Simulation summary

| Compound | Case | Theory | Remark | Result |
|---|---|---|---|---|
| gaseous ReF2⁻ | anion of: rhenium difluoride | ωB97M-V//ωB97X-D3(BJ) | - | multiplicity of the most stable spin state 5 |
| gaseous Nb(NH2)2⁻ | anion of: diamidoniobium | ωB97M-V//ωB97X-D3(BJ) | - | multiplicity of the most stable spin state 3 |
| gaseous Zn(NHtBu)⁺ | cation of: (tert-butylamido)zinc | ωB97M-V//ωB97X-D3(BJ) | the ion is at best metastable | multiplicity of the most stable spin state 1 |
| gaseous MoH(CO)5⁻ | anion of: pentacarbonylhydridomolybdenum | ωB97M-V//ωB97X-D3(BJ) | - | multiplicity of the most stable spin state 1 |
| gaseous IrMeCl⁺ | cation of: chloro(methyl)iridium | ωB97M-V//ωB97X-D3(BJ) | - | multiplicity of the most stable spin state 3 |
| gaseous MoCpF⁻ | anion of: (cyclopentadienyl)fluoromolybdenum | ωB97M-V//ωB97X-D3(BJ) | - | multiplicity of the most stable spin state 2 |
| gaseous MoO2Me⁺ | cation of: methyldioxomolybdenum | ωB97M-V//ωB97X-D3(BJ) | - | multiplicity of the most stable spin state 1 |
| gaseous RuH2⁺ | rearranged, cation of: ruthenium dihydride | ωB97M-V//ωB97X-D3(BJ) | - | multiplicity of the most stable spin state 4 |
| gaseous IrCl(CO)3 | - | ωB97M-V//PBE0-D3(BJ) | - | multiplicity of the electronic ground state 1 |
| gaseous IrMe2 | name: dimethyliridium | ωB97M-V//ωB97X-D3(BJ) | - | multiplicity of the most stable spin state 2 |
| gaseous NiI2 | - | ωB97M-V//PBE0-D3(BJ) | - | multiplicity (2S + 1) of the ground state 3 |
| gaseous OsH2⁺ | cation of: osmium dihydride | ωB97M-V//ωB97X-D3(BJ) | - | multiplicity of the most stable spin state 4 |